Calculated properties

| Compound | Space group | System | Method | Remark | Electron effective mass [mₑ] |
|---|---|---|---|---|---|
| BiGaO3 | I4/mcm | on the lattice of BiAlO3 | r2SCAN | - | 0.25 |
| Al₃As₂Sb | P3m1 | biaxial ε_∥ = +1%, (0001) plane | LDA | - | 0.19 |
| ordered Hf₀.₂₅Ti₀.₂₅Zr₀.₅S₂ | C222 | biaxial ε_∥ = +3%, (100) plane | GFN1-xTB (tight binding) | doubtful | 4.57 |
| YAlO₃ | R32 | in the unit cell of ScAlO₃ | PBE | doubtful | 1.33 |
| W3MoSe5Te3 | P3m1 | +4.5% shear strain between [11-20] and [0001] | GLLB-SC | - | 0.47 |
| ordered In₀.₇₅Ga₀.₂₅P | Amm2 | biaxial ε_∥ = +0.75%, (001) plane | GLLB-SC | - | 0.10 |
| ordered WS₀.₇₅SeTe₀.₂₅ | Cm | +0.8% [010] uniaxial strain | r²SCAN+D3(BJ) | - | 0.44 |
| AlGaO3 | R3c | +3.6% biaxial strain in the (0001) plane | PBE | - | 0.28 |
| PbSnO3 | Pm-3m | on the lattice of PbTiO3 | vdW-DF-C09 | - | 0.28 |
| ordered YTa₀.₅Nb₀.₅O₄ | C2 | - | r2SCAN | - | 3.53 |
| Zn6SSe3Te2 | P3m1 | at 3 GPa | PW91 | - | 0.10 |
| hexagonal La2O3 | P-3m1 | +1.5% biaxial strain in the (0001) plane | PBEsol | - | 1.21 |
| ordered Sn₀.₅GeSi₁.₅N₄ | Pm | biaxial ε_∥ = +2.4%, (001) plane | GLLB-SC | - | 0.34 |
| Cd4HgS5 | P3m1 | - | PBEsol | - | 0.08 |
| ordered In₀.₂₅Ga₀.₃₇₅Al₀.₃₇₅N | Pm | biaxial ε_∥ = +1%, (100) plane | LDA | - | 0.19 |
| ordered LiTa₀.₅Nb₀.₅O₃ | C2 | - | PBEsol | doubtful | 4.26 |